Simulation summary

compound	symmetry	system	functional	remark	result
triclinic calcium pyrovanadate (Ca2V2O7)	P-1	uniaxial strain ε = -1.5% along [010]	r2SCAN+D3(BJ)	-	mean electronic relative permittivity 3.803; long-wavelength refractive index (mean over directions) 1.950
monoclinic In2STe2	Cm	-	PBEsol	doubtful	mean electronic relative permittivity 9.576; long-wavelength refractive index (mean over directions) 3.095
monoclinic MgCdSeS	Pc	-	r2SCAN+D4	-	mean electronic relative permittivity 5.115; long-wavelength refractive index (mean over directions) 2.262
Rb2N3I	P4/mbm	-	PBEsol	-	mean electronic relative permittivity 2.962; long-wavelength refractive index (mean over directions) 1.721; birefringence (extraordinary less ordinary index) -0.136